According to PBE+D3(BJ), an isolated sheet of β-H$_{2}$CdO$_{2}$ (1 layer) (remark: doubtful) has a directionally averaged hole effective mass (harmonic mean) of 1.344 mₑ. At the optB88-vdW level, an isolated sheet of HfSSe (space group P2/m, #10) (1 layer) shows a directionally averaged hole effective mass (harmonic mean) of 0.192 mₑ. According to PBE+D3(BJ), RbLuOS (space group R3m) (remark: doubtful) has a directionally averaged hole effective mass (harmonic mean) of 0.587 mₑ. At the PBEsol level, CsKGeF6 (space group P3m1) (remark: doubtful) shows a directionally averaged hole effective mass (harmonic mean) of 4.412 mₑ. According to PBE, Mg2CdSnZn4O8 (space group P1) has a directionally averaged hole effective mass (harmonic mean) of 1.762 mₑ. According to PBE, Sc3InAlN5 (space group I4mm) has a directionally averaged hole effective mass (harmonic mean) of 0.353 mₑ. At the r2SCAN level, ordered Na$_{0.25}$Li$_{0.75}$TaO$_{3}$ (space group R32, #155) (remark: doubtful) shows a directionally averaged hole effective mass (harmonic mean) of 4.333 mₑ. According to PBE, NaLi2S3 (space group Amm2) (remark: doubtful: the gap is so narrow that the bands may be inverted) has a directionally averaged hole effective mass (harmonic mean) of 0.792 mₑ. At the PBE level, BaSr$_{2}$Zr$_{2}$SnO$_{9}$ (space group Cmmm, #65) (remark: doubtful) shows a directionally averaged hole effective mass (harmonic mean) of 1.214 mₑ. At the PBE+D3(BJ) level, an isolated sheet of Sb$_{2}$Se$_{3}$ (space group Pnma, #62) (2 layers) shows a directionally averaged hole effective mass (harmonic mean) of 0.793 mₑ. According to PBEsol, RbAgTiO$_{3}$ (space group C2/c, #15) (remark: doubtful) has a directionally averaged hole effective mass (harmonic mean) of 2.116 mₑ. At the PBE level, InGaScAlO$_{6}$ (space group Cm, #8) (remark: doubtful) shows a directionally averaged hole effective mass (harmonic mean) of 4.612 mₑ. At the PBE level, HfTi3O8 (space group Amm2) shows a directionally averaged hole effective mass (harmonic mean) of 1.521 mₑ. According to rev-vdW-DF2, MoSSe (space group C2/m, #12) has a directionally averaged hole effective mass (harmonic mean) of 0.830 mₑ. At the LDA level, TeSe$_{11}$ (space group C2, #5) (remark: doubtful) shows a directionally averaged hole effective mass (harmonic mean) of 0.357 mₑ. At the PBE level, Na2K2HCl3 (space group I4/mmm) (remark: doubtful) shows a directionally averaged hole effective mass (harmonic mean) of 3.779 mₑ.